First-principles data

Q: What does r²SCAN+rVV10 give for NH4InCl4 (space group I41/a)?
A: The average QTAIM charge of N is -1.14 e, the average QTAIM charge of H is 0.49 e, the average QTAIM charge of In is 1.71 e and the average QTAIM charge of Cl is -0.63 e.